tetragonal P42/nmc ZrO2, epitaxial constraint: polar phase (111), biaxial strain 0%, orientation chosen by lowest energy for this phase
functional: r2SCAN+rVV10
mean Bader charge of Zr: 2.70 e
mean Bader charge of O: -1.35 e

monoclinic (P21/c) ZrO2 with N on 3.12% of the anion sites and compensating vacancies on 1.56% of the O sites, clamped to the polar phase's (001) plane at 0% biaxial strain, in its own lowest orientation, Zr32O61N2 cell
functional: r2SCAN+rVV10
mean Bader charge of Zr: 2.67 e
mean Bader charge of N: -1.70 e
mean Bader charge of O: -1.34 e